The (010) facet of monoclinic SrZnSn₂ (P2₁/m) (9.0 Å thick layer) was studied in r2SCAN (remark: doubtful: the reference from which the result counts may be unsound), where its surface energy equals 0.59 J/m².